First-principles data

mBEEF run on cubic IrSn2 [Fm-3m, No. 225] finished: DOS near E_F (about ±0.4 eV) = 0.404 states/eV per atom